DFT results

Within HSE, the point defect Ga_{N} in gallium mononitride (charge +1, spin 3/2, about C3v symmetry, nucleus: Ga with 4 N at 1.92 to 1.95 Å, 4.99 Å from the atom with the most spin, mean of 6 alike) is found to have a nuclear quadrupole coupling constant (NQCC) of gallium-69 of -7.83 MHz, an asymmetry parameter η of 0.35, a ∫(ρ↑ − ρ↓) dV over the atom's Voronoi cell of 0.008 electrons, an integrated s spin density inside the atomic PAW sphere of 0.002 electrons, a site-projected net spin of p character (PAW sphere) of 0.004 electrons and a d-orbital spin population in the atom's PAW sphere of 0.002 electrons.